DFT results

- LiNa₂S₄Ta [P4̄2m, no. 111], neutral Vac(Li), 32-atom cell: SCAN net spin magnetic moment per cell 1 μB, largest on-site spin moment 0.138 μB
- Cs2TlCl5 [I4mm], neutral Cs vacancy, 32-atom cell, from the pure elements: HSE (remark: doubtful: it includes the strain energy of another functional's geometry) formation enthalpy 6.00 eV
- ordered In₀.₅Ga₀.₅S₀.₅Se₀.₅ [P2/m, no. 10]: GGA-PBEsol a 4.736 angstrom, unit-cell parameter b 3.848 angstrom, c lattice constant 10.29 angstrom
- (001) Ir₅Rh₄ surface [Immm, no. 71], 22.8 Å film: HISS (remark: doubtful: it includes the strain energy of another functional's geometry) γ_surf 3.51 J/m²
- SnGe5 [P-3m1], neutral Ge vacancy (site 3 of 5), 36-atom cell: GGA-PBEsol mean outward relaxation of the nearest neighbours around the defect -0.425 angstrom, displacement d_max of the most displaced host atom 0.458 angstrom
- Rh2O3(II)-type iron sesquioxide: HSE net spin moment 2.00 μB/atom [experiment: Fe2O3 (γ): saturation moment per atom 0.46 μB (0 K)]
- Mo2CoNiSi2 [R3m], Sb substituting for Si (4-fold site), 1 in 8: r²SCAN a 3.896 angstrom, c lattice constant 19.85 angstrom, ⟨d⟩ from the doped site to its 4 NNs 2.495 angstrom, relative change in mean atomic volume 2.872 %
- IrRh₂V [P4/mmm, no. 123]: MVS density of states within about 0.4 eV of the Fermi energy 0.674 states/eV per atom